amorphous InGaZnO4 of low density (4.75 g/cm³), In atom (neighbours O at 2.03, 2.10, 2.11 and 2.17 Å; nearest metal Zn at 2.95 Å; 2.18 Å from the defect) at an O vacancy (charge +1; the missing O was bonded to 3 In; nearest metals In at 2.2 Å, In at 2.3 Å, In at 3.0 Å, Zn at 3.2 Å and In at 3.7 Å) by LAK on r2SCAN geometries (remark: a learned potential made the glass; this form is never the stable one in HSE06) => Ns↑ − Ns↓ in the atom's PAW sphere 0.051 electrons, atomic p spin population (PAW sphere) 0.031 electrons, d-projected spin population within the atomic PAW sphere 0.005 electrons